## m-HfO2, defect pair of an Al substitutional on Hf and an Al substitutional on Hf (AlHf–AlHf), charge -1, spin 1/2, about C1 symmetry, nucleus: Hf with 7 O at 2.02 to 2.32 Å, 2.18 Å from the atom with the most spin
PBEsol on HSE06 geometries results
remark: this charge is never the stable one; the isotropic part lacks core polarization
¹⁷⁷Hf isotropic hyperfine parameter a_iso: 0.42 MHz
¹⁷⁷Hf anisotropic hyperfine parameter b (A∥ = a + 2b): 1.39 MHz

## amorphous In-Ga-Zn oxide (In:Ga:Zn = 2:1:3), Zn atom (bonded to 5 O; 3.49 Å from the defect) at interstitial H (charge +1; as a hydroxyl; nearest metals In at 2.5 Å, Zn at 2.6 Å, In at 2.6 Å, Zn at 2.7 Å and Zn at 2.8 Å)
LAK on r²SCAN geometries results
remark: such values missed their lab check; a learned potential made the glass
⁶⁷Zn NMR quadrupolar coupling parameter C_Q: 13.6 MHz

## W2N (space group I41/amd, no. 141), Ca substitutional on W (CaW)
RPBE on r²SCAN geometries results
remark: not checked against measurements; the host's order may not be its lowest
Ca impurity formation energy, referenced to bulk Ca and bulk W: -0.47 eV

## amorphous 1:4:1 indium-gallium-zinc oxide, O atom (bonded to 2 In, 1 Ga and 1 Zn; 3.09 Å from the defect) at an O vacancy (charge 0; the missing O was bonded to 1 In, 2 Ga and 1 Zn; nearest metals Ga at 1.5 Å, Zn at 1.8 Å, In at 2.3 Å, Ga at 2.8 Å and Zn at 3.1 Å)
DFT (r2SCAN) results
remark: not checked against measurements; a learned potential made the glass; with the core hole its sign may differ
initial-state ΔBE(O 1s) vs. the O mean in the defect-free film: -0.13 eV
initial-state O 1s core-level shift (CLS) from the same atom's binding energy in the pristine structure: 0.16 eV

## amorphous 1:1:4 indium-gallium-zinc oxide, Zn atom (with a share of the trapped electrons; neighbours O at 1.98, 2.04 and 2.07 Å; nearest metal Zn at 2.60 Å; 1.57 Å from the defect) at an O vacancy (charge 0; the missing O was bonded to 4 Zn; nearest metals Zn at 1.6 Å, Zn at 1.9 Å, Zn at 1.9 Å, Zn at 3.0 Å and In at 3.6 Å)
DFT (r2SCAN) results
remark: such values missed their lab check; a learned potential made the glass
⁶⁷Zn NMR quadrupolar coupling parameter C_Q: 13.9 MHz
quadrupolar asymmetry: 0.76

## O3/graphite(0001), adsorbed without dissociation, 0.77/nm²
RPBE-D3//r²SCAN+rVV10 results
energy of adsorption, negative when adsorption is favorable: -0.37 eV

## Ni3Al (space group Pm-3m, no. 221), ordered fcc (L1_2), tensile axis ∥ [100], σij = 0 except for the axial component
DFT-PBEsol results
Young's modulus E in the linear elastic regime: 145 GPa

## CH3F on the Al-terminated (110) surface of D0₂₃ ZrAl3
detailed balance with unit sticking on rev-vdW-DF2 results
remark: this method missed its lab check on binding energies
desorption rate constant at 200 °C, log10(k/s⁻¹): 12.0
desorption rate constant at 300 °C, log10(k/s⁻¹): 12.4
desorption rate constant at 400 °C, log10(k/s⁻¹): 12.6

## a-InGaO (In:Ga = 1:5), Ga atom (bonded to 5 O at 1.82 to 2.17 Å), pristine, quenched model 7
HSE06 on r²SCAN geometries results
remark: such values missed their lab check; a learned potential made the glass
⁷¹Ga quadrupole coupling C_Q (eQV_zz/h): 13.2 MHz

## Ir in place of one Rh atom 2.2 Å below the stepped Rh(211) surface
r²SCAN+rVV10 on rescaled rev-vdW-DF2 geometries results
remark: the same calculation in rev-vdW-DF2 missed its lab check on pure metals; the slab may have a lower magnetic state
ΔE_sub (Ir from Ir(s), Rh to Rh(s)): -0.07 eV
solute segregation energy (zero at the corresponding site 4.5 Å deep, negative where this site is more stable): 0.01 eV

## SiO2(0001) (α-quartz, 9.7 geminal SiOH/nm²), etch step (*O)SiF3 + FNO(g) → *ONO + SiF4(g) (FNO breaking the last Si-O back bond; once the site has reacted with 1 HF), computational cell spanning 1.44 nm² in the surface plane
RPBE//r²SCAN+rVV10 results
remark: not checked against measurements
initial-state adsorption energy Ead (negative for binding): 0.03 eV
energy of the separated products relative to the separated reactants: -0.20 eV
net energy change from separated reactants to separated products at the best site located: -0.44 eV
reaction energy before product desorption (relative to isolated reactants): -0.08 eV

## TiC (space group Fm-3m, no. 225), (210) face, 4.33 × 9.68 Å² cell, 15.5 Å slab cleaved along a stepped path
DFT (r2SCAN) results
remark: may depend on the slab's thickness
work function (the lower of its 2 distinct values): 3.41 eV
work function (the higher of its 2 distinct values): 3.46 eV

## chlorinated α-Al2O3(0001) with 5.1 terminal Cl and 5.1 bridging OH per nm², reaction O-H* + Si2Cl6 → O-Si(SiCl3)Cl2* + HCl (first ligand exchange; SiCl3 = trichlorosilyl), calculated in a cell of 1.37 square nanometers
r²SCAN+rVV10 results
zero-point energy correction to the activation barrier from the adsorbed state: -0.04 eV
change in zero-point energy from the separated reactants to the transition state: -0.03 eV
ZPE contribution to the adsorption energy of the intact reactant: 0.01 eV
zero-point vibrational energy (ZPVE) correction to the energy of reaction, from separated reactants to separated products: -0.13 eV

## a free-standing (111) film of 6 cation layers cut from polar orthorhombic (Pca21) ZrO2, polar axis c, with 1 × (OH⁻ added on the positive face and H⁺ added on the negative face), doped with 1 Ge for Zr per 46 Å² cell, dopants in the outermost cation layer at the polarization's positive face
one-shot HSE06 on r²SCAN+rVV10 orbitals and geometries results
remark: the same calculation in r2SCAN+rVV10 missed its lab check
Ge segregation energy relative to the film centre, negative when favourable: -0.642 eV per Ge

## (001) face of bare monoclinic ZrO2, ordered monolayer of the carboxylic acid C13H26O2 (R-COOH → RCOO* + H*, R = dodecyl, H* on a surface anion), 2.48 molecules/nm², 2 per cell
rev-vdW-DF2 results
remark: this kind of calculation missed its lab check; such changes were mostly too negative; the surface may rebuild to a lower form; includes a rearrangement of the surface
ΔWF upon coating (vacuum-level offset, band bending not included): -1.23 eV

## reaction Ti(N(CH3)2)2Cl2* → Ti(CH3NCH2)(N(CH3)2)Cl2* + H* on Al-terminated γ-TiAl(110) precovered with 3.7 CH3CH(CH2)CH3 per nm², 1.37 nm² of surface per periodic cell
harmonic transition-state theory on RPBE//rev-vdW-DF2 results
remark: the surface itself rearranges; the barrier may be too high, as the path starts above the reactants' lowest state; the layer rearranges into a higher form than its reference, and a lower one may exist; may include a further rebuilding of the surface; may be too fast, as any rise to the separated fragments isn't counted; the reactant is unbound in this method, so this means little
base-10 logarithm of the forward reaction rate constant in s⁻¹ at 200 °C: -21.8
base-10 logarithm of the forward reaction rate constant in s⁻¹ at 300 °C: -15.8
base-10 logarithm of the forward reaction rate constant in s⁻¹ at 400 °C: -11.6

## MgZnSe2 (space group P-4m2, no. 115), interstitial As atom (As_i), ordered alloy, elemental reference states for all atomic chemical potentials
hybrid DFT (HSE06) results
remark: a lower state may be missing; not checked against measurements
energy of defect formation with the Fermi level at the gap centre: 2.92 eV
ground-state defect charge for EF − EV = Eg/2: 1 e
formation energy E_f of the defect with charge +1 for a Fermi level at the top of the valence band: 1.45 eV
formation energy E_f of the defect with charge 0 for a Fermi level at the top of the valence band: 3.10 eV
formation energy E_f of the defect with charge -1 for a Fermi level at the top of the valence band: 5.09 eV

## single quintuple layer of AlGaSe3 in the α-In2Se3 type with Se-Al-Se-Ga-Se atomic sheets from the bottom, polar form with its fourfold metal at the bottom, uniform polarization reversal at fixed lattice, starting from fourfold metal below and sixfold above, s = path length over all atoms
r²SCAN+rVV10 results
remark: not checked against measurements
electrostatic potential jump across the slab at s = 2.46 Å, top minus bottom vacuum: 0.04 V
electrostatic potential jump across the slab at s = 2.79 Å, top minus bottom vacuum: 0.38 V
electrostatic potential jump across the slab at s = 3.15 Å, top minus bottom vacuum: 0.82 V
electrostatic potential jump across the slab at s = 3.47 Å, top minus bottom vacuum: 1.26 V
electrostatic potential jump across the slab at s = 3.78 Å, top minus bottom vacuum: 1.57 V
electrostatic potential jump across the slab at s = 4.12 Å, top minus bottom vacuum: 1.71 V

## gaseous Y(NH2)(NMe2)2, name: amidobis(dimethylamido)yttrium
ωB97M-V//ωB97X-D3(BJ) results
E(cation//cation) − E(cation//neutral): -0.54 eV

## SiH3–H bond-breaking step SiH4* → SiH3* + H* on Si-terminated NbSi2(10-12) with 7.8 CH3 nm⁻² preadsorbed, 1.53 nm² of surface per periodic cell
harmonic transition-state theory on RPBE//rev-vdW-DF2 results
remark: the surface itself rearranges; the layer rearranges into a higher form than its reference, and a lower one may exist; may include a further rebuilding of the surface; the reactant is unbound in this method, so this means little
base-10 logarithm of the forward reaction rate constant in s⁻¹ at 200 °C: 13.0
base-10 logarithm of the forward reaction rate constant in s⁻¹ at 300 °C: 13.1
base-10 logarithm of the forward reaction rate constant in s⁻¹ at 400 °C: 13.1

## AlN, defect pair of an interstitial H atom and a Sc substitutional on Al (H_i–Sc_Al), spin magnetic moments of 0 and 1 μB in charge states +1 and 0, respectively, metastable in charge state +1
hybrid DFT (HSE06) results
remark: one charge is never the lowest (negative U); one vibration describes it poorly; such barriers missed their lab check, and real ones can be far lower
classical barrier for hole capture at charge state 0 (configuration-coordinate diagram): 0.05 eV

## Mo (space group Im-3m, no. 229), ordered alloy with Pb on 1 of 16 Mo sites, uncharged Mo15Pb ordered cell, symmetry Pm-3m, pulled along [100] under uniaxial stress
RPBE results
true tensile stress at 1% strain: 2.68 GPa
true tensile stress at 2.5% strain: 6.39 GPa
true tensile stress at 5% strain: 11.8 GPa
true tensile stress at 7.5% strain: 15.8 GPa
true tensile stress at 10% strain: 18.3 GPa
true tensile stress at 12.5% strain: 18.8 GPa

## HfB2 (space group P6/mmm, no. 191), Co substitutional on B (CoB)
DFT (r2SCAN) results
remark: not checked against measurements; may not be converged with the cell's size
Co impurity formation energy, referenced to bulk Co and bulk B: 2.84 eV

## a-InZnO (In:Zn = 2:1), O atom (bonded to 1 In and 3 Zn; to 1 In and 2 Zn without the defect; 3.22 Å from the defect) at interstitial H (charge -1; as H on metal; nearest metals Zn at 1.6 Å, Zn at 1.8 Å, Zn at 2.9 Å, In at 2.9 Å and In at 3.1 Å)
HSE06 on r²SCAN geometries results
remark: such values missed their lab check; a learned potential made the glass; usually not the lowest form at this charge
¹⁷O quadrupole coupling constant (C_Q): 2.39 MHz